According to r²SCAN, Ga2In2N3Sb [R3m, No. 160] (at 4 GPa) has a density of states within about 0.2 eV of the Fermi level of 0.107 states/eV per atom. According to HSE12s, Cd2MgSeTe2 [Cm] has a calculated smallest direct gap of 1.961 eV. At the AM05 level, YScAu2O6 (yttrium scandium gold oxide) [P2/m, No. 10] (remark: doubtful: the gap is so narrow that the bands may be inverted) shows a hole mass (harmonic mean over directions) of 0.958 m_e. At the r²SCAN level, CsK2BiF6 (cesium potassium bismuth fluoride) [R3, No. 146] (constrained to the CsRb2BiF6 lattice) (remark: without LO-TO splitting) shows a highest zone-center phonon frequency of 412 cm-1.